Simulation summary

We ran r2SCAN+D3(BJ) on FrPdO2 (Cmcm) and found that its volume is 24.7 Å³ per atom.
When BaPtSe (P6₃/mmc, #194) is calculated with r2SCAN, the volume is 25.8 Å³ per atom.